Computed values

Q: What does HISS give for Ni on Hf's site in monoclinic HfO2 in P21/c (net spin 2 μB at charge 0 and 1 μB at charge -1) (remark: the spin is unsure; a lower electronic state was found; such values missed their lab check)?
A: The full width at half maximum of the emission band at 0 K for electron capture at charge 0 is 0.54 eV.

Task: estimate the DD-r2SCAN result for a silver interstitial defect in β-trisilicon tetranitride (μ_tot(q = 0) = 1 μB, μ_tot(q = -1) = 0 μB) (remark: such values missed their lab check).
Answer: full width at half maximum of the emission band at 0 K for electron capture at charge 0 0.48 eV and emission bandwidth at 0 K for hole capture by a center of charge -1 0.61 eV